Calculations on Ti2WAl3 [Cmmm] with rev-vdW-DF2 yield a density of states within about 0.2 eV of the Fermi level of 0.677 states/eV per atom.
With DFT-HSE06, we obtain for MnFe2Si [Fm-3m] (+0.8% biaxial strain in the (110) plane) a density of states within about 0.2 eV of the Fermi level of 0.332 states/eV per atom, a spin polarisation near the Fermi level of -23.40 % and a largest spin moment on one atom of 3.701 μB.
Calculations on Ru2CuAl [Fm-3m] with LAK yield a density of states within about 0.2 eV of the Fermi level of 1.158 states/eV per atom and a mean Fermi velocity of 3.704 10⁵ m/s.
Calculations on Cr2Ga [I4/mmm] with SCAN yield a density of states within about 0.2 eV of the Fermi level of 0.753 states/eV per atom and a mean Fermi velocity of 3.147 10⁵ m/s.
With r2SCAN+SOC, we obtain for LaPdAl [P-6m2] a density of states within about 0.2 eV of the Fermi level of 0.767 states/eV per atom and a mean Fermi velocity of 4.488 10⁵ m/s.
Calculations on Ga3AsBi2 [I-4m2] (on the lattice of Ga3AsSb2) with DFT-r2SCAN yield a density of states within about 0.2 eV of the Fermi level of 0.021 states/eV per atom.
With r2SCAN+SOC, we obtain for Y3Au2Ga [P4/mmm] (-0.75% uniaxial strain along [100]) a density of states within about 0.2 eV of the Fermi level of 0.525 states/eV per atom, an energy relative to the unstrained cell of 0.189 meV/atom and a uniaxial stress, positive in tension of -0.585 GPa.
Calculations on ScCuZnAl [F-43m] with DFT (LDA) yield a density of states within about 0.2 eV of the Fermi level of 0.279 states/eV per atom and a mean Fermi velocity of 8.161 10⁵ m/s.
Calculations on TaSi3Ge4 [R3m] with optB88-vdW yield a density of states within about 0.2 eV of the Fermi level of 0.526 states/eV per atom.
Calculations on Li2RhIn [F-43m] with DFT-PBEsol yield a density of states within about 0.2 eV of the Fermi level of 0.355 states/eV per atom, a mean Fermi velocity of 7.544 10⁵ m/s, a Drude plasma energy (mean over directions) of 6.110 eV and a resistivity times mean free path, ρλ (mean over directions) of 10.59 10⁻¹⁶ Ω m².
Calculations on Cs2NaWF6 [Fm-3m] with DFT-PBEsol yield a density of states within about 0.2 eV of the Fermi level of 1.608 states/eV per atom, an elastic constant C11 of 66.97 GPa, an elastic constant C12 of 27.30 GPa and an elastic constant C44 of 0.23 GPa.
Calculations on AuBe5-type HfNi5 with rMS-RPBEl (remark: doubtful: the cells may be in different spin or electronic states, so their differences needn't come from the stated change) yield a density of states within about 0.2 eV of the Fermi level of 0.797 states/eV per atom.
With OFR2, we obtain for TiNbAl2 [P4/mmm] a density of states within about 0.2 eV of the Fermi level of 0.594 states/eV per atom and a mean Fermi velocity of 4.781 10⁵ m/s.
With DFT-HSE06, we obtain for LaCuTe [P-6m2] a density of states within about 0.2 eV of the Fermi level of 0.105 states/eV per atom.
With DFT-HSE06, we obtain for NbO [Pm-3m] (+1% uniaxial strain along [111]) a density of states within about 0.2 eV of the Fermi level of 0.233 states/eV per atom, an energy relative to the unstrained cell of 1.340 meV/atom and a uniaxial stress, positive in tension of 3.533 GPa.
With r2SCAN+rVV10, we obtain for SnMoS4 [Cm] (+4.5% biaxial strain in the (100) plane) (remark: doubtful: this method may have relaxed the cell to another structure than the given one) a density of states within about 0.2 eV of the Fermi level of 0.245 states/eV per atom, an energy relative to the unstrained cell of 33.06 meV/atom and a mean in-plane stress, positive in tension of 5.029 GPa.
Calculations on L12 TiAl3 [Pm-3m] (+0.5% uniaxial strain along [110]) with DFT-HSE06 yield a density of states within about 0.2 eV of the Fermi level of 0.493 states/eV per atom, a mean Fermi velocity of 5.839 10⁵ m/s, an energy relative to the unstrained cell of 0.213 meV/atom and a uniaxial stress, positive in tension of 0.914 GPa.
With DFT-r2SCAN, we obtain for In3BNSb3 [R3m] a density of states within about 0.2 eV of the Fermi level of 0.244 states/eV per atom.
With DFT-r2SCAN, we obtain for Au4Zn3 [I4/mmm] a density of states within about 0.2 eV of the Fermi level of 0.279 states/eV per atom.
Calculations on HfZrRu2As2 [P-4m2] with DFT-HSE06 yield a density of states within about 0.2 eV of the Fermi level of 0.892 states/eV per atom, a shear modulus (Hill average) of 52.26 GPa, a Young's modulus (Hill average) of 142.0 GPa, an elastic constant C11 of 229.2 GPa, an elastic constant C12 of 144.6 GPa and an elastic constant C13 of 130.3 GPa.
Calculations on Sc2GeO [P63/mmc] with DFT-HSE06 yield a density of states within about 0.2 eV of the Fermi level of 0.370 states/eV per atom, a shear modulus (Hill average) of 81.70 GPa, a Young's modulus (Hill average) of 202.1 GPa, an elastic constant C11 of 215.3 GPa, an elastic constant C12 of 62.75 GPa and an elastic constant C13 of 88.55 GPa.
Calculations on HfTaNbCu [F-43m] (on the lattice of HfTaNbIr) with DFT (LDA) yield a density of states within about 0.2 eV of the Fermi level of 0.789 states/eV per atom and a mean Fermi velocity of 3.866 10⁵ m/s.
Calculations on Mo2ZrN [Cmmm] (on the lattice of Hf2ZrN) with rMS-RPBEl yield a density of states within about 0.2 eV of the Fermi level of 0.995 states/eV per atom and a mean Fermi velocity of 2.797 10⁵ m/s.
Calculations on Hf3SSe4Te [P3m1] (-0.5% uniaxial strain along [11-20]) with HSE06+D3(BJ) yield a density of states within about 0.2 eV of the Fermi level of 0.120 states/eV per atom, an energy relative to the unstrained cell of 0.227 meV/atom and a uniaxial stress, positive in tension of -0.617 GPa.